DFT results

- Cr2TiSe4 (C2/m): r2SCAN elastic constant (C11) 116 GPa, elastic constant (C12) 38.1 GPa, elastic constant (C13) 46.4 GPa, elastic constant (C22) 141 GPa, elastic constant (C23) 48.2 GPa, elastic constant (C33) 140 GPa
- Ca₂CoPdN (P4/mmm): r2SCAN elastic constant (C11) 140 GPa, elastic constant (C12) 35.7 GPa, elastic constant (C13) 38.1 GPa, elastic constant (C33) 281 GPa, elastic constant (C44) 29.2 GPa, elastic constant (C66) 38.6 GPa
- Cs5FeO4 (P21/c): r²SCAN+U+rVV10 elastic constant (C44) 10.5 GPa, elastic constant (C55) 8.8 GPa, elastic constant (C66) 11.9 GPa, elastic constant (C15) -3.3 GPa, elastic constant (C25) -1.6 GPa, elastic constant (C35) -0.9 GPa
- Sr9Co2Mn5O21 (C2/c): r²SCAN+U elastic constant (C46) -2.5 GPa
- Sr₂Cu₂ZrS₅ (C2/m): r2SCAN elastic constant (C46) 8.4 GPa
- Ba3CrHf2O9 (C2/m): r²SCAN+U elastic constant (C44) 111 GPa, elastic constant (C55) 112 GPa, elastic constant (C66) 110 GPa, elastic constant (C15) 1.0 GPa, elastic constant (C25) 7.3 GPa, elastic constant (C35) 4.6 GPa
- TlLu(CO₃)₂ (C2/c): r2SCAN elastic constant (C46) 5.5 GPa
- C28H22Cl4N2Pt (P-1): r²SCAN+rVV10 elastic constant (C24) -3.2 GPa, elastic constant (C25) 0.6 GPa, elastic constant (C26) 0.2 GPa, elastic constant (C34) -2.0 GPa, elastic constant (C35) 1.0 GPa, elastic constant (C36) -1.2 GPa
- Ti₃CoAl₂C (Fd-3m): r2SCAN elastic constant (C11) 303 GPa, elastic constant (C12) 112 GPa, elastic constant (C44) 119 GPa
- SrLa₂In₂ (P4/mbm): r2SCAN elastic constant (C11) 67.3 GPa, elastic constant (C12) 22.2 GPa, elastic constant (C13) 35.7 GPa, elastic constant (C33) 42.9 GPa, elastic constant (C44) 26.0 GPa, elastic constant (C66) 30.6 GPa
- SrNiRh (Imma): r2SCAN elastic constant (C44) 44.3 GPa, elastic constant (C55) 52.0 GPa, elastic constant (C66) 36.7 GPa
- C₆H₄Cl₂MnN₂ (P2₁/c): r²SCAN+rVV10 elastic constant (C11) 30.4 GPa, elastic constant (C12) 3.2 GPa, elastic constant (C13) 5.6 GPa, elastic constant (C22) 15.0 GPa, elastic constant (C23) 5.2 GPa, elastic constant (C33) 22.0 GPa